compound & space group & case & method & remark & isotropic ¹⁷⁷Hf hyperfine coupling a [MHz] & axial ¹⁷⁷Hf hyperfine coupling b (A∥ = a + 2b) [MHz] \\
\hline
hafnium oxide & Pca2$_1$ & tungsten substituting for hafnium ($\mathrm{W_{Hf}}$), charge -2, spin 1, about C1 symmetry, nucleus: Hf with 7 O at 2.04 to 2.30 Å and 1 W at 2.88 Å, 2.88 Å from the atom with the most spin & HSE06 hybrid DFT & hardly checked against measurements for such a metal; this charge is never the stable one; the electron may be partly the host's own; the isotropic part lacks core polarization & -9.38 & -0.94 \\